Q: What does DD-RSH-CAM give for a substitutional Fe impurity at the Ga site (Fe$_\text{Ga}$) in corundum-type Ga$_2$O$_3$ (remark: less sure for a partly filled d or f shell; a charge may not be stable; the carriers may be the host's own; the host's gap may be too wide; this method missed its lab check)?
A: The ε(3+/2+) − E$_v$ is 1.02 eV and the E$_c$ − ε(3+/2+) is 4.88 eV.

Q: What does HSE06-D3(BJ) on r2SCAN+rVV10 geometries give for a parallel-oriented WS$_2$ bilayer during a lateral shift of its top layer from AbA BcB to AbA CaC stacking (ε$_{biaxial}$ = -4%, registry given bottom first, anions in caps) (remark: not checked against measurements)?
A: The change in electrostatic potential difference across the slab (vacuum above minus vacuum below) is 72.2 mV and the switchable P_2D (half the absolute change in vertical dipole per area) is 0.320 pC/m.

Task: estimate the r2SCAN+rVV10 result for SiCl$_4$ on clean Si$_{0.5}$Ge$_{0.5}$(100), p(2×2) reconstruction with asymmetric (buckled) dimers (molecular adsorption, coverage 0.82 nm⁻²) (remark: one random arrangement of the alloy; at best metastable, as a reacted form is lower in r2SCAN+rVV10).
Answer: shortest nonbonded distance from Cl of the adsorbed species to Si of the substrate surface 3.37 Å and largest change in Si–Cl bond distance upon adsorption 0.011 Å

Q: What does r2SCAN give for N on the B site (N$_\text{B}$) in BN in #216 (charge +2, atom: B with 4 N at 1.54 to 1.63 Å, 2.6 Å from the defect)?
A: The ground-state Bader charge of B is 2.20 e and the defect-induced change in the Bader charge on boron is 0.01 e.

Task: estimate the PBE0-D3(BJ)/SMD//B3LYP-D4 result for the aqueous cleavage of the Si-H bond of Si(OSiH3)3-H (a cluster model of silicon's native oxide) by OH⁻ with N(CH3)4⁺ (1 M pre-complexed etchant, +3 explicit H2O, associative route) (remark: this method missed its lab check).
Answer: ΔG(separated reactants → product complex) at 25 °C -93.8 kJ/mol

Task: estimate the transition-state theory on HSE06-D3(BJ)//r2SCAN+rVV10 result for the ligand transfer F* + SiCl4 → Cl* + SiFCl3, which hands Cl to the added Al atom (originally bonded to 5 F) on α-AlF3(01-12) with one added AlF3 unit (1.92 nm² cell) (remark: r2SCAN+rVV10 missed its lab check on barriers; a higher saddle may lie on the way; the barrier may be largely the molecule's release from another site; the products lie above the transition state).
Answer: lg(r/s⁻¹) per free surface site at 150 °C, starting from the gas at a pressure of 1 Torr -6.7, lg(r/s⁻¹) per free surface site at 250 °C, starting from the gas at a pressure of 1 Torr -5.1, lg(r/s⁻¹) per free surface site at 350 °C, starting from the gas at a pressure of 1 Torr -4.0, log10 of the surface reaction rate constant in s⁻¹ at 150 °C, from the adsorbed state -2.4, log10 of the surface reaction rate constant in s⁻¹ at 250 °C, from the adsorbed state 0.5 and log10 of the surface reaction rate constant in s⁻¹ at 350 °C, from the adsorbed state 2.5

Q: What does r2SCAN give for B substituting for Si at the coincidence interface of B20 CoSi(001) with Ti-terminated TiN(111) (substituting on the most open Si site, one solute atom per 1.15 nm², matched at 6:15 surface cells, rotated by 0°, TiN strained by 1.5% and -2.4%) (remark: not checked against measurements; an idealized interface, with no sites tried inside the TiN; the host has moments that may be an artifact; the interface was relaxed in a higher electronic state)?
A: The impurity segregation energy with respect to a substitutional lattice site in bulk CoSi (negative if bound) is -0.12 eV.

Q: What does HSE06 give for interstitial W in As2Se3 in C2/m (remark: a lower state may be missing; spin-orbit coupling matters here, and is left out; less sure for a partly filled d or f shell; a charge may not be stable; an unsure finite-size correction; this method missed its lab check)?
A: The ε(5+/4+) − E$_v$ is 0.04 eV and the E$_c$ − ε(5+/4+) is 0.98 eV.